1. Si5CGe4 (Cm, monoclinic), (010)-oriented surface, thickness t = 3.7 Å: HSE06 electron affinity χ 4.2 eV
2. BeHgS2 (R3m, rhombohedral), (11-20)-oriented surface, thickness t = 7.5 Å: MS-PBEl electron affinity χ 3.9 eV
3. AgCuIn2Te4 (I-42m, tetragonal), (100)-oriented surface, thickness t = 6.3 Å: LDA electron affinity χ 4.5 eV
4. AsP3 (Cm, monoclinic), sheet, 3L: LDA (remark: doubtful) electron affinity χ 5.2 eV
5. Mo4Se7S (R3m), sheet, 1 layer: LDA (remark: doubtful) electron affinity χ 3.9 eV
6. Ag2InGaTe4 (I-42m, tetragonal), (100)-oriented surface, thickness t = 12.5 Å: r2SCAN electron affinity χ 4.1 eV
7. TlSe-type TlInTe2 (I4/mcm, tetragonal), (101)-oriented surface, thickness t = 8.1 Å: rev-vdW-DF2 electron affinity χ 4.1 eV
8. In5N3P2 (R3m, rhombohedral), (11-20)-oriented surface, thickness t = 5.6 Å: LDA electron affinity χ 4.9 eV
9. Ga3PAs2, (010) film, about 10 Å thick ({10-10} on the underlying hexagonal axes), with Sb for the outermost As: PBEsol+D3(BJ) electron affinity χ 3.8 eV
10. Mg2CdZn2Se5 (I-4m2, tetragonal), (100)-oriented surface, thickness t = 4.1 Å: HSE06 electron affinity χ 3.2 eV
11. β-SrHN, (010)-oriented surface, thickness t = 5.8 Å: r2SCAN electron affinity χ 1.7 eV
12. Ag5F4Br (I4/m, tetragonal), (100)-oriented surface, thickness t = 11.7 Å: BEEF-vdW electron affinity χ 5.1 eV
13. CsRb4Br5 (I4/mmm, tetragonal), (110)-oriented surface, thickness t = 13.9 Å: PBEsol electron affinity χ 1.6 eV
14. Cs2SrZn2Se4 (C2/m, monoclinic), (010)-oriented surface, thickness t = 8.4 Å: HSE06 electron affinity χ 2.4 eV
15. Cs2RuCl6 (Fm-3m), (110) surface, 7.2 Å film: r2SCAN electron affinity χ 5.5 eV
16. RaBiO2I (Cmcm), (100) surface, 12.3 Å film: HSE06 electron affinity χ 3.4 eV